[DFT-r2SCAN] Lu12Zr10O34(BO4)(PO4) in Cm, (30-1) surface (remark: may be polar): surface formation energy = 1.21 J/m^2